Computed values

aqueous cleavage of the Hf-O bond of Hf(OH)3-OTi(OH)3 (a cluster model of doped or mixed HfO2) by H2O2 (keeping its O-O bond), 3 further explicit waters, etchant at 1 mol/L, a path on which the metal first binds the new group by PBE0-D3(BJ)/SMD//B3LYP-D4 (remark: this method missed its lab check; the change with temperature is unreliable; the metal has fewer neighbors than in many solids, so may react far more easily than its film; the metal may hold too few waters; ωB97M-V's barriers on metals are below measured ones; forms with a further bridge, which can be much lower, were left out) → log10 of the Eyring rate constant per bond (s⁻¹) at 80 °C and 1 M etchant 3.3
solution reaction HCl + SiF3(N(SiH3)2) → SiF3Cl + SiH3(NHSiH3) (solvent: water), undissociated molecules at 1 mol/L in pure water, no explicit solvent by r2SCAN-D4/SMD//B3LYP-D4 (remark: checked against only a few measurements) → Gibbs free energy change for the reaction at 25 °C -10.4 kJ mol⁻¹